Calculated properties

| Compound | Space group | Method | Result |
|---|---|---|---|
| KCdBiBr₆ | P312, no. 149 | r2SCAN meta-GGA | shear modulus (Hill average) 5.54 GPa; Young's modulus (Hill average) 14.71 GPa; elastic constant C11 29.68 GPa; elastic constant C12 16.21 GPa; elastic constant C13 9.92 GPa |
| SrCoAlO₆ | P-31c, no. 163 | PET-OMat-S (machine-learned potential) | shear modulus (Hill average) 27.18 GPa; Young's modulus (Hill average) 74.10 GPa; elastic constant C11 140.1 GPa; elastic constant C12 98.81 GPa; elastic constant C13 62.10 GPa; elastic constant C33 108.3 GPa |
| SrCuSe2 | P4/mmm | SevenNet-0 (machine-learned potential) | shear modulus (Hill average) 10.69 GPa; Young's modulus (Hill average) 29.72 GPa; elastic constant C11 89.44 GPa; elastic constant C12 52.85 GPa; elastic constant C13 20.33 GPa; elastic constant C33 59.59 GPa |
| FeMn2Ni | P2/m | SevenNet-l3i5 (machine-learned potential) | shear modulus (Hill average) 94.06 GPa; Young's modulus (Hill average) 247.1 GPa; Poisson's ratio (Hill average) 0.313; longitudinal speed of sound in a polycrystal 6.311 km/s; transverse speed of sound in a polycrystal 3.290 km/s; elastic Debye temperature 497.0 K |
| ordered PbSe₀.₅S₁.₅ | Pmc2₁, no. 26 | PET-MAD-S 1.6 (machine-learned potential) | shear modulus (Hill average) 24.29 GPa; Young's modulus (Hill average) 62.79 GPa; highest zone-centre vibration of the computed cell 457.2 cm⁻¹; energy relative to the Fmm2 order -3.196 meV/atom; Poisson's ratio (Hill average) 0.292; longitudinal speed of sound in a polycrystal 3.548 km/s |
| Cd₂HgSe₂Te | P3m1, no. 156 | GGA-PBEsol | shear modulus (Hill average) 14.23 GPa; Young's modulus (Hill average) 38.83 GPa; elastic constant C11 71.92 GPa; elastic constant C12 38.69 GPa; elastic constant C13 33.77 GPa; elastic constant C33 74.80 GPa |
| CoPtSi₂ | Pmc2₁, no. 26 | SevenNet-l3i5 (machine-learned potential) | shear modulus (Hill average) 50.22 GPa; Young's modulus (Hill average) 137.0 GPa; Poisson's ratio (Hill average) 0.364; longitudinal speed of sound in a polycrystal 4.956 km/s; transverse speed of sound in a polycrystal 2.292 km/s; elastic Debye temperature 323.1 K |
| RuIn3 | P42/mnm | BEEF-vdW | shear modulus (Hill average) 45.30 GPa; Young's modulus (Hill average) 113.3 GPa; elastic constant C11 134.9 GPa; elastic constant C12 49.90 GPa; elastic constant C13 55.22 GPa |